crystal; symmetry; system; method; remark; γ_surf [J/m²]
cadmium beryllium telluride Cd4BeTe5; No. 82; (132) facet; r²SCAN+rVV10; -; 0.40
strontium zinc tin selenide SrZnSnSe4; No. 43; (210) facet; r²SCAN+rVV10; may be polar; 0.57
Ge2TeS2; No. 9; (021) facet; r²SCAN+rVV10; -; 0.16
Sc5Ga3; C2/m; (021) surface; DFT (r2SCAN); -; 1.45
SbAsTe3; No. 12; (201) facet; r²SCAN+rVV10; -; 0.24
magnesium cadmium zinc sulfide MgCdZn2S4; No. 121; (103) facet; DFT (r2SCAN); -; 0.70
Au2GeO3; No. 36; (010) facet; DFT (r2SCAN); -; 0.57
Na2Y2O7B2; No. 14; (100) facet; DFT (r2SCAN); -; 0.74
palladium tin selenide PdSnSe; No. 198; (100) facet; DFT (r2SCAN); -; 0.66
indium monoselenide; No. 139; (101) facet; DFT (r2SCAN); -; 0.22
Sr2TmTaO6; P21/c; (11-1) surface; DFT (r2SCAN); -; 1.26
strontium gallium tantalate; No. 87; (211) facet; DFT (r2SCAN); -; 1.42
strontium palladium phosphide Sr3Pd2P3; No. 189; (11-21) facet; DFT (r2SCAN); -; 0.81
Ca2Pd2Bi intermetallic; No. 127; (211) facet; DFT (r2SCAN); perhaps lowered by a distortion; 0.68
A15 SnZr3; No. 223; (111) facet; DFT (r2SCAN); -; 1.60
Hf4C2N; No. 12; (001) facet; DFT (r2SCAN); -; 2.08